DFT results

Formula  Space group  Theory  Remark  Harmonic mean of the directional hole effective masses [m_e]
Ca2YTaF12  C222, no. 21  DFT (LDA)  doubtful  4.445
Pb8SeTe7  C2/m, no. 12  DFT-PBE  doubtful  0.131